Formula  Symmetry  System  Method  Remark  Result
Cu2O  Pn-3m  Cl on O's site next to interstitial H, charge 0, atom: Cu with 1 O at 1.96 Å, 1 Cl at 2.19 Å and 2 Cu at 2.41 to 2.52 Å, part of the defect  PBEsol ΔSCF on r2SCAN geometries  such values missed their lab check, which had only other elements  core-level Cu 2p binding-energy shift (relative to the perfect crystal) -0.14 eV
monoclinic HfO2  P21/c  Ca on Hf's site next to interstitial Cu, charge -3, atom: Cu with 4 O at 1.97 to 2.42 Å, 4 Hf at 2.56 to 2.81 Å and 1 Ca at 2.58 Å, part of the defect  HSE06 ΔSCF on r2SCAN geometries  such values missed their lab check, which had only other elements  core-level Cu 2p binding-energy shift (relative to Cu on Hf's site at charge -3) 1.79 eV